Simulation summary

compound, functional, "d(C_ads–Ru_surf), shortest [Å]", longest carbon-carbon bond length in the adsorbate [Å]
CH3C(CH2)C(C)CH2 adsorbed on Ru(10-15), rev-vdW-DF2, 2.04, 1.50